First-principles data

We ran r2SCAN on HSE06 geometries on a Co interstitial defect (Co<sub>i</sub>) in monoclinic HfO<sub>2</sub> (charge +3, spin 1, about Ci symmetry, nucleus: Hf with 7 O at 2.03 to 2.24 Å, 3.0 Å from the atom with the most spin, mean of 2 alike) and found that its N↑ − N↓ in the atom's Voronoi cell is 0.001 electrons.
When the hydrolytic cleavage by H<sub>3</sub>O⁺(aq) of the Si–O bond in Si(NHSiH<sub>3</sub>)(OSiH<sub>3</sub>)(OH)-OSiH<sub>3</sub> (a molecular model of SiO_xN_y) (3 further explicit waters, etchant at 1 mol/L, associative path) is calculated with LC-ωPBE-D3(BJ)/SMD//B3LYP-D4 (remark: this method missed its lab check; the change with temperature is unreliable), the log10 of the pseudo-first-order Eyring rate constant per bond in s⁻¹ at 80 °C and 1 mol/L etchant is 2.3 and the log10 of the pseudo-first-order Eyring rate constant per bond in s⁻¹ at 160 °C and 1 mol/L etchant is 2.5.
We ran r2SCAN+rVV10 on the reaction NH3 → NH2* + H* (dissociative adsorption) on Ru(0001)-(2×2)-O surface (0.25 ML, hcp sites) (1.01 nm² cell) and found that its d(H–N) at the TS (bond cleaved) is 2.46 Å and its lower bound on the imaginary frequency of the transition state is 178 1/cm.
When wz-GaN:Ca,Ti with 12.5% Ca and 12.5% Ti as percentages of all cation sites (stress-free, one quasi-random Ga36Ca6Ti6N48 cell, single domain) is calculated with r2SCAN+rVV10, the electronic (clamped-ion) part of the piezoelectric coefficient e33 is -0.87 C/m², the internal-strain contribution to the piezoelectric constant e33 is 2.02 C/m² and the clamped-ion elastic stiffness constant c33 is 386 GPa.
When SrPt<sub>2</sub>Cd<sub>4</sub> (#136) (r2SCAN structure) is calculated with LAK + Boltzmann transport with a constant mean free path (remark: the same calculation in r2SCAN missed its lab check), the apparent carrier density 1/(e·abs(⟨R<sub>H</sub>⟩)) at 295 K is 14.9 ×10²² cm⁻³ and the μ<sub>Hall</sub>/ℓ (T = 295 K, MFP ℓ in nm) is 0.276 cm²/(V s).
We ran transition-state theory on r2SCAN+rVV10 on a lone HCl molecule on substrate-free graphene with a C6 ring vacancy whose 6 perimeter carbon sites are occupied by oxygen (remark: not checked against measurements; rough, by a factor of ten or more; no tunnelling) and found that its log10 of the permeation rate per pore in s⁻¹ from the gas at 1 bar and 25 °C is -3.9, its log10 of the pre-exponential factor in s⁻¹ for permeation per pore from the gas at 1 bar and 25 °C is 3.9, its log10 of the permeation rate per pore in s⁻¹ from the gas at 1 bar and 400 °C is 1.1 and its log10 of the pre-exponential factor in s⁻¹ for permeation per pore from the gas at 1 bar and 400 °C is 4.5.
We ran hybrid DFT (HSE06) on an As interstitial defect (As<sub>i</sub>) in MgO (in the lowest form on its migration path) (remark: not checked against measurements) and found that its defect relaxation volume in charge state +3 at E<sub>F</sub> = E<sub>VBM</sub> is 33.5 Å3 and its V<sub>rel</sub> (q = +3, E<sub>F</sub> = CBM) is 64.5 Å3.
When the inner-sphere complexation of [AlF(H<sub>2</sub>O)<sub>5</sub>]²⁺ with F⁻ in water to give [AlF<sub>2</sub>(H<sub>2</sub>O)<sub>4</sub>]⁺ and H<sub>2</sub>O is calculated with ωB97M-V/SMD//B3LYP-D4 with no outer waters (remark: this method missed its lab check; the method's mean absolute error on like measurements is 8.1 log units), the log10 K<sub>assoc</sub> at T = 25 °C is 23.8 and the standard Gibbs free energy of reaction at 25 °C is -135.7 kJ mol⁻¹.
We ran harmonic transition-state theory on rev-vdW-DF2 on SiH<sub>2</sub>Cl_ads → SiHCl_ads + H_ads on silicon-terminated Mo<sub>5</sub>Si<sub>3</sub>(110) (remark: this method missed its lab check on barriers) and found that its log10 of the rate constant of the forward reaction in s⁻¹ at 200 °C is 5.6, its log10 of the rate constant of the forward reaction in s⁻¹ at 300 °C is 7.0, its log10 of the rate constant of the forward reaction in s⁻¹ at 400 °C is 7.9 and its log10 of the reverse rate coefficient in s⁻¹ per surface site at 300 °C, for unit coverages of the reacting species is 5.9.
We ran hybrid DFT (HSE06) on Co on Al's site in α-Al2O3 (R-3c) (neutral) and found that its shortest Co–O distance around Co (×3) is 1.91 Å, its Co–O bond-stretching stiffness for each of the 3 O atoms closest to Co is 7.7 eV/Å², its cobalt–oxygen separation for the 4th to 6th closest neighbouring oxygen atoms is 1.92 Å and its k<sub>stretch</sub>(Co–O) for the 4th–6th nearest O is 7.0 eV/Å².
We ran r2SCAN+rVV10 on the reaction SiH4(g) → SiH3* + H* (dissociative adsorption) at two neighbouring top atoms (bare Si and bare Si) on otherwise H-terminated Si(111) (1.15 nm² cell) and found that its transition-state interatomic distance of the Si–Si bond made in the reaction is 3.35 Å, its d(H–Si) at the TS (bond formed) is 1.85 Å, its d(Si–H) at the TS (bond cleaved) is 1.60 Å and its lower bound on the imaginary frequency of the transition state is 63 1/cm.
We ran rev-vdW-DF2 on bilayer SnS<sub>2</sub> in antiparallel alignment as it slides from the AbC AcB to the AbC BaC configuration (under a vertical pressure of 2 GPa, sites lettered from the bottom, anions in capitals) (remark: the same calculation in r2SCAN+rVV10 missed its lab check; sensitive to the choice of valence shells) and found that its shear soliton width (Frenkel-Kontorova model) is 2.40 nm.